At the DFT-r2SCAN level, Au4 Pu3 Zn2 (No. 12) shows a Fermi-level DOS projected onto Pu 6d orbitals (per eV per Pu atom) of 0.61, a Fermi-level DOS projected onto Pu 5f orbitals (per eV per Pu atom) of 0.99, a Fermi-level DOS projected onto Au 5d orbitals (per eV per Au atom) of 0.051 and a Fermi-level DOS projected onto Zn 3d orbitals (per eV per Zn atom) of 0.005.

According to DFT-r2SCAN, Fe2 Ni1 (No. 164) has a cell volume per atom of 12 Å³/atom.

According to DFT-r2SCAN, Au1 Pd7 (No. 225) has a calculated bandgap of 0.0 eV.

At the r2SCAN+rVV10 level, As1 Se3 Te4 Y8 (No. 166) shows an unscreened intraband plasma energy of 3.12 eV, a lowest principal unscreened plasma frequency of 2.27 eV, an energy of the lowest plasmon mode of 16.31 eV, a plasmonic figure of merit −ε′/ε″ at 633 nm of 0.45, a solar absorptance αs (opaque) of 50 % and a luminous transmittance of a 10 nm thick film of 62 %.

At the DFT-r2SCAN level, Au5 Sc4 Sr1 (No. 123) shows an unscreened intraband plasma energy of 4.44 eV, a lowest principal unscreened plasma frequency of 2.53 eV, an energy of the lowest plasmon mode of 11.74 eV, a plasmonic figure of merit −ε′/ε″ at 633 nm of 0.43, a solar absorptance αs (opaque) of 40 % and a luminous transmittance of a 10 nm thick film of 53 %.

According to r2SCAN+rVV10, Ba2GdCl7 (P21/c) has an energy above the ground-state hull of 0.0 meV/atom, a cohesive energy of 4.70 eV per atom and a theoretical density of 4.07 g cm⁻³.

At the DFT-r2SCAN level, Al1 Fe6 Zr5 (No. 71) shows a formation enthalpy of -0.1 eV per atom.

At the DFT-r2SCAN level, Bi6 Cr2 O15 (No. 37) shows a conduction-band effective mass of 4.90 m₀.

At the DFT-r2SCAN level, Cu1 Pd1 Sr1 (No. 74) shows a bulk modulus of 75 GPa.

At the DFT-r2SCAN level, Al4 Pt13 Y6 (No. 229) shows a minimum platinum–aluminum bond distance d_min of 2.55 angstrom and a minimum yttrium–platinum bond distance d_min of 2.85 angstrom.

According to DFT-HSE06, Ba3 N3 Os1 (No. 176) has a calculated lowest direct bandgap of 0.54 eV.

According to DFT-r2SCAN, Y4Co3Zn (Pmm2) has a Bader volume averaged over Y sites of 18.1 Å3, a Bader volume averaged over Co sites of 25.0 Å3 and a Bader volume averaged over Zn sites of 25.7 Å3.